At the LDA level, HfTaCoSi2 (I-4m2) shows a calculated energy gap of 0.00 eV.
At the LDA (VWN) level, Ru4NiAl5 (C2/m) (on the lattice of Ru4NiSi5) shows a N(E) within ~0.2 eV of EF of 0.475 states/eV per atom.
According to PBEsol, a sheet of Sb4S3Se3 (+4% biaxial strain in its plane) has an average electron effective mass of 0.13 m_0.
At the PBEsol level, Sr2CoGe (R3m, rhombohedral) (fixed Sr2IrGe cell) (remark: doubtful: differences from other cells or methods may come from unequal k-meshes, smearings or other settings) shows a B0 of 18 GPa.
At the r²SCAN level, Hf3NiO (Cmcm, orthorhombic) shows a volume of 15.4 Å³/atom.
According to PBEsol+DMFT, TiMnAs (P-62m) has a calculated energy gap of 0.00 eV.
At the EAM (force field) level, W3Co2Al3 (P-62m, hexagonal) (+1.2% isotropic strain within the (11-20) plane) (remark: doubtful: the cells may differ in a second way, such as a distortion that only some of them made, so their differences needn't come from the stated change) shows a volume of 16.0 Å³/atom.
At the rVV10 level, SiBi4Se7 (P-3m1, trigonal) (ε_biax = -4.5% in the (0001) plane, all other strains zero) shows a strain energy per atom of 42.76 meV per atom and an average in-plane stress (tensile positive) of -5.868 GPa.
At the HSE06 level, CsRbCdFeH6 (P3m1) shows a volume of 16.6 Å³/atom.
At the HSE06 level, KBiSSe (R3m, rhombohedral) (R3m ordering, 33% unlike pairs) shows a lattice parameter along the a axis of 4.195 Å, a c-axis lattice parameter of 22.73 Å, a volumetric mass density of 5.164 g/cm^3 and a mean NN distance of 2.968 Å.
At the PET-MAD-S 1.6 (machine-learned potential) level, ZrTaAg8 (C2/m, monoclinic) shows a B0 of 126 GPa.
According to r²SCAN, Pb4CdS2Se3 (R3m, rhombohedral) has a calculated lowest direct bandgap of 0.825 eV.
At the r²SCAN level, WMo4Si3 (I4/mcm) (+1.5% shear strain between [100] and [001]) shows a mean NN distance of 2.510 Å, a minimum first-shell coordination distance d_min of Si of 2.468 Å and a longest center-to-vertex distance in the Si coordination polyhedron of 2.841 Å.
According to PBEsol, Na2ScRuO6 (P4/mmm, tetragonal) (P4/mmm ordering, 67% unlike pairs) (remark: doubtful) has a ΔE vs. Fm-3m order of 66.66 meV per atom.
According to HSE06, Li2ReCl6 (P-31m, trigonal) (fixed Li2ReBr6 cell) has a calculated energy gap of 3.01 eV.
At the PBEsol+DMFT level, GdNiP2 (P4/nmm, tetragonal) shows a largest long-lived d-shell local moment in the paramagnetic state of 0.105 μ_B, a max. instantaneous d moment of 1.002 μ_B and a ratio of the quasiparticle effective mass to the band mass of 1.193.